Simulation summary

| Compound | Symmetry | System | Functional | Remark | Result |
|---|---|---|---|---|---|
| HfPtPd₂ | Cmcm | neutral point defect V_Hf, simulation box of 32 atoms | DFT-r2SCAN | doubtful: the average over energy may be far from the value at the Fermi level itself, and can even change the other way | density of states within about 0.4 eV of the Fermi energy 0.423 states/eV per atom |
| Mg₄La₂PtPd | Amm2 | - | HISS | - | density of states within about 0.4 eV of the Fermi energy 0.450 states/eV per atom |
| Ir2AuZn3 | P4/mmm | - | DFT-HSE06 | - | density of states within about 0.4 eV of the Fermi energy 0.205 states/eV per atom |
| NiCu₁₁Sn₄ | Pmm2 | neutral point defect Sn_Cu (site 2 of 6), simulation box of 32 atoms | DFT-HSE06 | - | density of states within about 0.4 eV of the Fermi energy 0.207 states/eV per atom |
| HfCrSi | Pnma | point defect Ta_Hf, 1/8 substitution | rev-vdW-DF2 | - | density of states within about 0.4 eV of the Fermi energy 0.756 states/eV per atom |
| MgY2Rh4P3 | C222 | - | DFT-HSE06 | - | density of states within about 0.4 eV of the Fermi energy 0.292 states/eV per atom |
| Sr₂IrCu₃Ga₄ | P4̄m2 | neutral point defect Xeᵢ, simulation box of 30 atoms | DFT-PBEsol | - | density of states within about 0.4 eV of the Fermi energy 0.436 states/eV per atom |
| Zr3SSe4Te | P3m1 | As substituting for S, 1 in 4 | vdW-DF2 | doubtful: the average over energy may be far from the value at the Fermi level itself, and can even change the other way | density of states within about 0.4 eV of the Fermi energy 0.170 states/eV per atom |
| TaSnS₃Se | P3m1 | point defect Ga_Sn, 1/4 substitution | r²SCAN+D3(BJ) | - | density of states within about 0.4 eV of the Fermi energy 0.356 states/eV per atom |
| Sr₂Pt₄CuAl₃ | P4̄m2 | neutral point defect Al_Pt (site 2 of 3), simulation box of 30 atoms | MS0 | - | density of states within about 0.4 eV of the Fermi energy 0.410 states/eV per atom |
| YPt₂Ge | Pnma | point defect Si_Ge, 1/8 substitution | DFT-PBEsol | - | density of states within about 0.4 eV of the Fermi energy 0.368 states/eV per atom |
| VCo₄Ni | C2/m | - | DFT-r2SCAN | doubtful | density of states within about 0.4 eV of the Fermi energy 0.935 states/eV per atom; spin polarization near the Fermi level -52.02 %; highest spin moment of any atom 1.832 μB; energy relative to the composition-weighted average of VNi₅ and VCo₅ in their C2/m forms 9.407 meV per atom |